With ωB97M-V/C-PCM//B3LYP-D4, we obtain for Si–N bond cleavage by aqueous OH⁻ in the silicon nitride cluster model Si(NHSiH3)2(OH)-NHSiH3 (plus 3 explicit H2O, etchant conc. 1 M, proceeding associatively) (remark: this method missed its lab check; in ωB97M-V/SMD it lies below a neighboring minimum, so is no barrier from that side) a Gibbs energy of the third transition state relative to the separated reactants (Si-N breaks, 25 °C) of 44.4 kJ/mol.
Calculations on gas-phase bond cleavage of the MgF cation yielding Mg + F⁺ with ωB97M-V//ωB97X-D3(BJ) (remark: not checked against measurements) yield a dissociation energy at 0 K of 13.93 eV.
With DFT (r2SCAN), we obtain for an O atom (bonded to 3 In and 1 Ga; 1.78 Å from the defect) at an O vacancy (charge +2; the missing O was bonded to 2 In and 1 Ga; nearest metals In at 2.1 Å, Ga at 2.4 Å, In at 2.8 Å, In at 3.1 Å and In at 3.5 Å) in amorphous In-Ga oxide (In:Ga = 3:1) (remark: not checked against measurements; a learned potential made the glass; includes a lasting rearrangement of the glass; without the cell's charged background, about 0.2 eV higher per unit of positive charge; with the core hole its sign may differ) an initial-state O 1s binding-energy shift (relative to its element's mean in the defect-free film) of 0.77 eV and an initial-state O 1s binding-energy shift (relative to the same atom without the defect) of 0.57 eV.
Calculations on the reaction N-AlEt2* + N2H4 → N-AlEt(NHNH2)* + C2H6 (co-reactant's ligand exchange; following N-H* + AlEt3 → N-AlEt2* + C2H6; the grafted Al is bonded to one N and one NH2 of the surface) on AlN(10-10), with one NH2 on each top Al and one H on each top N (0.93 nm² cell) with r2SCAN+rVV10 yield a length of the new Al-N bond in the product of 1.83 Å.